{"compound": "Ruddlesden-Popper Sr2TiO4", "space_group": "I4/mmm", "method": "DFT-LDA", "remark": "the same calculation in r2SCAN+rVV10 missed its lab check", "static dielectric constant (at 0 K)": 51.3}
{"compound": "boron nitride (BN)", "space_group": "F-43m, No. 216", "system": "point defect Fe_{i}", "method": "HSE06 hybrid DFT", "remark": "a lower state may be missing; this method missed its lab check on levels", "photoluminescence linewidth at room temperature for recombination of a conduction-band electron with the defect in charge state +2 [eV]": 0.70}
{"compound": "the gas-phase ion-pair formation e⁻ + Ge2 → Ge⁺ + Ge⁻ + e⁻", "system": "parent molecule: digermanium", "method": "r2SCAN-D4//ωB97X-D3(BJ)", "remark": "not checked against measurements", "thermochemical onset at 0 K [eV]": 9.48}
{"compound": "gas-phase ligand-exchange TS for TiI4 + SiH2Cl2 → TiClI3 + SiH2ClI", "system": "singlet PES", "method": "ωB97X-D3(BJ)", "forming Si–I bond length [Å]": 2.73, "Mayer bond order between the bond-forming Si and I atoms": 0.63}
{"compound": "wurtzite Al0.75Sc0.25N in which Ca replaces 18.8% of the cations and 6.25% of the N sites are left vacant for charge compensation", "system": "zero stress, single Al27Sc12Ca9N45 SQS, monodomain state", "method": "r2SCAN+rVV10", "clamped-ion contribution to the piezoelectric constant e33 [C/m2]": -0.03, "piezoelectric tensor component e33, internal-displacement contribution [C/m2]": 2.79, "C33 (clamped-ion) [GPa]": 313}
{"compound": "amorphous Si3N4 with 4.3 NH2 and 4.3 NH per nm²", "system": "reaction HexSH → C6H13S* + H* (by S-H scission, opening one of the surface's Si-N bonds; HexSH = hexanethiol), 1.16 nm² cell, gas at 10 Pa", "method": "transition-state theory on r2SCAN+rVV10", "remark": "this method missed its lab check on sticking probabilities; its edge-sharing tetrahedra may be unusually reactive; one patch of a glass that a learned potential made; the product can fall back, so it assumes a further step that takes 1 s; the slab has a lower form; with estimated vibrations", "log10 of the net rate per site in s⁻¹ at 150 °C, for this reaction in the absence of competing ones": -5.9, "log10 of the net rate per site in s⁻¹ at 250 °C, for this reaction in the absence of competing ones": -7.7, "log10 of the net rate per site in s⁻¹ at 350 °C, for this reaction in the absence of competing ones": -8.9, "log10 of the net rate per site in s⁻¹ at 450 °C, for this reaction in the absence of competing ones": -9.8}
{"compound": "low-density amorphous structure of InGaZnO4 at 5.24 grams per cubic centimetre", "system": "Zn atom (bonded to 4 O at 1.91 to 2.18 Å), non-defective cell, melt-quench realization 3", "method": "r2SCAN meta-GGA", "remark": "such values missed their lab check; a learned potential made the glass", "⁶⁷Zn quadrupole coupling constant (C_Q) [MHz]": 27.3, "quadrupolar asymmetry parameter ηQ": 0.83}
{"compound": "amorphous indium gallium zinc oxide with an atomic ratio of In:Ga:Zn = 1:4:1", "system": "O atom (bonded to 1 In and 2 Ga; 3.94 Å from the defect) at an O vacancy (charge +2; the missing O was bonded to 2 In and 1 Ga; nearest metals Ga at 2.2 Å, In at 2.5 Å, In at 2.6 Å, Ga at 3.1 Å and In at 3.4 Å)", "method": "r2SCAN meta-GGA", "remark": "not checked against measurements; a learned potential made the glass; without the cell's charged background, about 0.2 eV higher per unit of positive charge; with the core hole its sign may differ", "O 1s binding energy shift in the initial-state approximation, relative to the O mean in the pristine film [eV]": -0.15, "initial-state O 1s core-level binding energy shift relative to the same atom in the defect-free structure [eV]": -0.04}
{"compound": "bare W(110)", "system": "reaction Ta(NtBu)(NMe2)3 → C10H26N4Ta* + H* (by C-H scission; Ta(NtBu)(NMe2)3 = (tert-butylimido)tris(dimethylamido)tantalum), 1.13 nm² cell", "method": "r2SCAN+rVV10", "remark": "this method missed its lab check on barriers", "activation energy Ea referenced to the adsorbed state [eV]": 0.57, "transition-state energy referenced to the reactants at infinite separation [eV]": -4.03}
{"compound": "(110) face of CsCl-type RuAl with an isolated Si adatom in each surface cell", "system": "surface unit cell of area 101 Å²", "method": "r2SCAN + Boltzmann transport", "remark": "this method missed its lab check on pure metals", "non-specularity 1 − p of electron scattering (0 if specular)": 0.548, "resistivity increase due to surface scattering times film thickness, per surface, for thick films, averaged over the direction of current flow [μΩ cm nm]": 5.98, "surface-scattering contribution to the resistivity–thickness product per surface, thick-film limit, current along [001] [μΩ cm nm]": 1.98, "surface-scattering contribution to the resistivity–thickness product per surface, thick-film limit, current along [1-10] [μΩ cm nm]": 9.97, "diffuse-scattering cross-section of a single defect [Å²]": 13.8, "defect contribution to resistivity times film thickness, relative to the clean surface and normalized to 1 defect/nm² [μΩ cm nm]": 1.50}
{"compound": "Ga-Zn-O in the amorphous phase (Ga:Zn at. ratio 1:5)", "system": "O atom (bonded to 1 Ga and 2 Zn; 3.43 Å from the defect) at interstitial H (charge -1; as a hydroxyl; nearest metals Zn at 2.2 Å, Ga at 2.3 Å, Zn at 2.5 Å, Zn at 2.6 Å and Zn at 2.7 Å)", "method": "r2SCAN meta-GGA", "remark": "such values missed their lab check; a learned potential made the glass; metals trap two of the electrons, and in HSE06 such forms are almost never as stable as charge +1; includes a lasting rearrangement of the glass", "electric quadrupole coupling constant C_Q of the O-17 nucleus [MHz]": 4.07, "quadrupolar asymmetry parameter ηQ": 0.69}
{"compound": "aluminum(III) oxide (Al2O3)", "system": "primary O recoil, corundum phase, site bonded to 4 aluminum atoms, 190-atom box at 0 K, one simulation with 39.1 eV transferred to the atom, knock-on in the [-0.23 1 -0.77 0.51] direction, 55° from head-on with a bonded neighbor, initial line of flight missing the oxygen atom 2.6 Å ahead by 0.7 Å", "method": "r2SCAN meta-GGA", "remark": "not checked against measurements", "maximum potential energy along the trajectory relative to the perfect crystal [eV]": 29.41}
{"compound": "pristine TiN(100)", "system": "ordered monolayer of the phosphonic acid C6H7O3P (R-PO(OH)2 → RPO3H* + ½ H2, R = phenyl)", "method": "optB88-vdW on rev-vdW-DF2 geometries", "remark": "this kind of calculation missed its lab check", "molecular areal density of lowest energy per molecule (candidates 3.2, 3.74 and 4.48) [molecules/nm²]": 3.74}
{"compound": "amorphous In-Ga-Zn oxide (In:Ga:Zn = 1:2:1)", "system": "O atom (neighbours Ga at 1.92 Å (which has 5 O), Zn at 1.92 Å (4 O), Zn at 1.95 Å (4 O), In at 2.41 Å (6 O)), defect-free, quenched sample 4, 1 eV broadening, energy scale calibrated to ZnO's measured peak", "method": "r2SCAN with a full core hole", "remark": "not checked against measurements; a learned potential made the glass", "O K-edge XAS peak cross-section (1st of 3 peaks) [Mb]": 0.99, "O K-edge XAS intensity at the top of peak 2 of 3 (as a cross section) [Mb]": 0.74, "O K-edge absorption cross section at the 3rd of 3 peaks [Mb]": 0.89}
{"compound": "Rh substituting for Mo in amorphous Mo2C", "system": "mean value over the sites sampled", "method": "r2SCAN meta-GGA", "remark": "not checked against measurements; a learned potential made the glass; sites were chosen for an easy hop of the host's atom", "binding energy with an adjacent molybdenum vacancy, positive when binding is favorable [eV]": 0.24, "hopping barrier to a neighbouring vacant Mo site [eV]": 0.65, "vacancy-mechanism activation energy referenced to Mo self-diffusion, ΔEm − Eb with Eb positive for attraction [eV]": -0.46}
{"compound": "Si(111):H", "system": "reaction Si3H8(g) + H* → Si2H5* + SiH4(g) (exchange with a surface group; the molecule's Si atom gives one of its own H atoms to the leaving group, and takes the surface's) at a surface Si atom, lateral cell size 1.15 nm²", "method": "r2SCAN+rVV10", "remark": "the saddle covers only part of the step", "change in the supercell dipole moment along the outward surface normal from the pre-reaction surface to the TS [e Å]": -0.02}
{"compound": "α-germanium(II) telluride", "space_group": "R3m, No. 160", "system": "point defect Ta_{Ge}", "method": "r2SCAN+rVV10", "remark": "this charge state isn't settled", "net atomic charge of Ta from Bader analysis, defect charge state -1 [e]": 1.07}
{"compound": "first intermediate in the aqueous cleavage of the Si-O bond of Si(OH)2-O in the ring Si(OH)2O(SiH2O)3 (a cluster model of SiO2) by H3PO4", "system": "3 further explicit waters, etchant at 1 mol/L, associative path; at this point: adduct", "method": "B3LYP-D4/C-PCM", "Si–O_LG distance (LG: leaving group) [Å]": 1.689}
{"compound": "amorphous indium gallium zinc oxide with an atomic ratio of In:Ga:Zn = 1:3:2", "system": "O atom (of a hydroxyl; neighbours Ga at 1.90 Å (which has 4 O), Ga at 1.96 Å (4 O); H at 0.995 Å; 0.99 Å from the defect) at an O vacancy holding two H (charge +2; as one H on metal and a hydroxyl; the missing O was bonded to 2 In and 1 Ga; nearest metals Ga at 1.9 Å, In at 2.1 Å, In at 2.2 Å, Ga at 3.2 Å and Ga at 3.2 Å)", "method": "LAK ΔSCF on r2SCAN geometries", "remark": "a learned potential made the glass; without the cell's charged background, about 0.2 eV higher per unit of positive charge", "EB(O 1s) − ⟨EB(O 1s, defect-free film)⟩ [eV]": 1.60}
{"compound": "reaction 1.321 TaSi2(s) + TaBr5(g) → 0.4643 Ta5Si3(s) + 5/4 SiBr4(g)", "method": "RPBE//rev-vdW-DF2", "remark": "this method missed its lab check, putting depositions too far uphill", "ΔE_elec of reaction [eV]": -0.04, "ΔG_rxn (200 °C, each gas at 1 bar) [eV]": -0.16, "ΔG_rxn (300 °C, each gas at 1 bar) [eV]": -0.18, "ΔG_rxn (400 °C, each gas at 1 bar) [eV]": -0.20}
{"compound": "the reaction SiI3CH2CHCH2* → SiI2CH2CHCH2* + I* on Ni-terminated δ-Ni2Si(100) (axes b < a < c)", "method": "rev-vdW-DF2", "remark": "not checked against measurements", "reaction energy with each species adsorbed separately [eV]": -2.30}
{"compound": "tetragonal rutile tin(IV) oxide", "system": "point defect Cu_{Sn}, most favourable atomic arrangement for each defect charge", "method": "HSE06 hybrid DFT", "remark": "the supercell may bias an open shell's anisotropy; not checked against measurements", "dΔE_f/dε for (001) in-plane biaxial strain (positive in tension), q = -1, εF = 0 at the VBM [meV/%]": 49, "linear coefficient of E_f(ε) for uniaxial stress in the [100] direction, ε > 0 in tension, charge state -1, εF at the VBM [meV/%]": 10}
{"compound": "Ni adatom on Si-terminated fluorite NiSi2(111)", "system": "unreconstructed surface, lowest-energy termination", "method": "r2SCAN meta-GGA", "remark": "not checked against measurements; a lower path may exist; this ideal face wouldn't be stable in equilibrium", "Vineyard prefactor [THz]": 14, "magnitude of the imaginary frequency along the reaction coordinate at the barrier top [THz]": 1.9}
{"compound": "isolated Mo adatom on Co(0001) whose top layer contains Mg at a fraction of 1/4", "method": "transition-state theory on RPBE", "remark": "not checked against measurements; the adatom is metastable, as it's lower once it enters or rearranges the surface; a lower route may have been missed; the added element's arrangement is assumed; the prefactor is assumed, and may be tenfold off", "atomic exchange rate per path, adatom with surface atom, at 25 °C [s⁻¹]": 1.3e-10, "atomic exchange rate per path, adatom with surface atom, at 100 °C [s⁻¹]": 4.5e-06, "atomic exchange rate per path, adatom with surface atom, at 250 °C [s⁻¹]": 0.69, "atomic exchange rate per path, adatom with surface atom, at 400 °C [s⁻¹]": 510}
{"compound": "gas-phase dissociation WF5(NEt2)⁻ → WF5⁻ + NEt2", "method": "ωB97M-V//ωB97X-D3(BJ)", "remark": "not checked against measurements", "energy change on dissociation at 0 K [eV]": 3.30}
{"compound": "the gas-phase reaction Ru(CH3)Cp(CO)2 → Ru(CH3)(CO)2 + Cp", "method": "RPBE//PBE0-D3(BJ)", "remark": "not checked against measurements", "ΔH_rxn at 298 K [kJ mol⁻¹]": 338.8}
{"compound": "bare NiSi(010), in the setting Pnma, whose b is the shortest axis", "system": "etch step NF3(g) → F (on 1 Si) + NF2 (on 1 Si) (NF3 breaking its N-F bond), 1.13 nm² cell", "method": "r2SCAN+rVV10", "remark": "the surface is metastable, as it has a lower form", "change in zero-point energy from the adsorbed state to the transition state [eV]": -0.04, "zero-point correction to the apparent activation barrier, measured from the separated reactants [eV]": -0.03, "ZPE correction to the adsorption energy before reaction [eV]": 0.01, "change in zero-point energy from the separated reactants to the product [eV]": -0.01}
{"compound": "monoclinic HfO2(010) between TiN(001) electrodes", "system": "Hf atom (bonded to 4 O at 2.02 to 2.30 Å, 1 C at 2.06 Å and 1 N at 2.19 Å; bonded to the added C; 2.3 Å into the monoclinic HfO2(010) from the electrode's outer plane) at C on O's site (2.2 Å into the monoclinic HfO2(010) from the electrode's outer plane) in a stack", "method": "r2SCAN ΔSCF", "remark": "atoms' shifts narrowly missed their lab check; one small model of the interface; the stack has a lower, rebuilt form; includes a wider rearrangement of the stack; the oxide's binding energies are probably too high", "Hf 4f binding energy relative to gas-phase HfF4 (solid referenced to the Fermi level, gas to the vacuum level) [eV]": -9.48}
{"compound": "beta-gallium sesquioxide", "space_group": "C2/m, No. 12", "system": "point defect Mn_{Ga}, charge 0, spin 2, on the Ga site with 6 O at a mean 2.00 Å, about C1 symmetry, nucleus: Ga with 6 O at 1.94 to 2.07 Å, 3.06 Å from the atom with the most spin, mean of 2 alike", "method": "HSE06 hybrid DFT", "remark": "the isotropic part lacks core polarization", "smallest-magnitude principal value of the ⁶⁹Ga hyperfine tensor [MHz]": 8.47, "intermediate-magnitude principal value of the ⁶⁹Ga hyperfine tensor [MHz]": 8.59, "⁶⁹Ga principal hyperfine coupling constant (largest in magnitude) [MHz]": 10.9}
{"compound": "dissociation of adsorbed SiI2N(CH3)2 into adsorbed N(CH3)2 and SiI2 on the Si-terminated Mo3Si(110) surface", "method": "optB88-vdW//rev-vdW-DF2", "remark": "the same calculation in rev-vdW-DF2 missed its lab check", "activation energy (Ea) relative to the adsorbed reactant state [eV]": 0.78}
{"compound": "Cl at the Σ13 (510)[001] symmetric tilt grain boundary in fcc Cu", "system": "one solute atom per 0.98 nm²", "method": "RPBE", "remark": "the same calculation in r2SCAN missed its lab check", "segregation energy at the preferred site with respect to the substitutional position in bulk Cu (negative = exothermic) [eV]": -1.19}
{"compound": "amorphous indium gallium zinc oxide with an atomic ratio of In:Ga:Zn = 1:3:6", "system": "Ga atom (bonded to 4 O; 3.52 Å from the defect) at an O vacancy holding two H (charge +2; as one H on metal and a hydroxyl; the missing O was bonded to 1 In, 1 Ga and 2 Zn; nearest metals Ga at 1.9 Å, Zn at 2.0 Å, Zn at 2.2 Å, In at 3.1 Å and Ga at 3.5 Å)", "method": "LAK on r2SCAN geometries", "remark": "such values missed their lab check; a learned potential made the glass", "C_Q(⁷¹Ga) [MHz]": 20.7}